DFT results

M11 gives Ba2SrPbTe2S2 (P2/m) a calculated VBM–CBM gap of 7.06 eV. HSE12 gives SnTi2 (P63/mmc) (-1.5% biaxial strain in the (0001) plane) a minimum optical phonon frequency ω_min at the Γ point (imaginary modes negative) of 99.33 cm^-1.